Q: What does mTASK give for BaZnAsI (R-3m)?
A: The CBM effective mass is 0.16 m_e.